compound	symmetry	system	theory	remark	stable dopant charge state q (the only one) [e]
ordered Ga<sub>0.125</sub>Al<sub>0.875</sub>N	Cm	B replacing Ga, atomically ordered alloy	DFT-HSE06	-	0.00
tetragonal SnO	-	Fe replacing Sn	DD-RSH-CAM	this method missed its lab check	0.00
alpha-GeTe	-	Be replacing Ge	r2SCAN+rVV10 with HSE06 band edges	this method missed its lab check	0.00
In3AlAs4	P-43m	Ga on In's site, an ordered alloy	DFT-HSE06	-	0.00
cuprite (Cu<sub>2</sub>O)	-	interstitial Ar atom	DFT-HSE06	a lower state may be missing; a further charge may be stable; this method missed its lab check	0.00
rhombohedral Sb<sub>2</sub>Te<sub>3</sub>	-	W replacing Sb	r2SCAN+rVV10 with HSE06 band edges	a further charge may be stable; this method missed its lab check	0.00
Zn<sub>2</sub>SnO<sub>4</sub>	P4<sub>1</sub>22	Ge replacing Sn	r2SCAN with HSE06 band edges	-	0.00
Al<sub>7</sub>BN<sub>8</sub>	Cm	O replacing N, ordered alloy, lattice site 2a, coordination shell B ×1, Al ×3 at avg. 1.83 Å	r2SCAN with HSE06 band edges	a lower state may be missing; a further charge may be stable; this method missed its lab check	1
zinc blende AlAs	F-43m	Ga replacing Al	DFT-HSE06	-	0.00
diamond-cubic Ge	-	substitutional Hf impurity	DFT-HSE06	a further charge may be stable; this method missed its lab check	0.00
CuAu-I Ga<sub>0.5</sub>Al<sub>0.5</sub>As	-	P replacing As, atomically ordered alloy	DFT-HSE06	-	0.00
ordered Ge<sub>0.25</sub>Si<sub>0.75</sub>	P-4m2	interstitial Pd atom, atomically ordered alloy	DFT-HSE06	a lower state may be missing; a further charge may be stable; this method missed its lab check	0.00